Fe₂PSiZr (space group I4mm, No. 107)
functional: r2SCAN meta-GGA
reflectance (450 nm): 39 %
reflectance (550 nm): 42 %
reflectance (633 nm): 44 %
reflectance (650 nm): 45 %

ScTi₃ (space group Pmmn, No. 59)
functional: r2SCAN meta-GGA
reflectance (450 nm): 57 %
reflectance (550 nm): 57 %
reflectance (633 nm): 59 %
reflectance (650 nm): 59 %

AlNTi₂ (space group R-3m, No. 166)
functional: r2SCAN meta-GGA
reflectance (450 nm): 54 %
reflectance (550 nm): 52 %
reflectance (633 nm): 48 %
reflectance (650 nm): 49 %

MgNi₂Sc (space group P4/mmm, No. 123)
functional: r2SCAN meta-GGA
reflectance (450 nm): 41 %
reflectance (550 nm): 41 %
reflectance (633 nm): 54 %
reflectance (650 nm): 56 %

Bi₃Ir (space group Im-3, No. 204)
functional: r²SCAN+rVV10
reflectance (450 nm): 59 %
reflectance (550 nm): 60 %
reflectance (633 nm): 60 %
reflectance (650 nm): 61 %

CoGaSn₂Te (space group P4/mmm, No. 123)
functional: r2SCAN meta-GGA
reflectance (450 nm): 65 %
reflectance (550 nm): 61 %
reflectance (633 nm): 57 %
reflectance (650 nm): 57 %

Ag₅Al₇Ca (space group Imm2, No. 44)
functional: r2SCAN meta-GGA
reflectance (450 nm): 68 %
reflectance (550 nm): 66 %
reflectance (633 nm): 66 %
reflectance (650 nm): 66 %

FeRh₂V (space group I4/mmm, No. 139)
functional: r2SCAN meta-GGA
reflectance (450 nm): 67 %
reflectance (550 nm): 65 %
reflectance (633 nm): 65 %
reflectance (650 nm): 65 %